Simulation summary

MgAgGa4 (F-43m) by r2SCAN meta-GGA → colour CIELAB (L*) 90, colour CIELAB (a*) 7, colour CIELAB (b*) -4, colour CIELAB (C*) 8